* Cd6S5Se (P3m1): TASK electron effective mass 0.20 m_e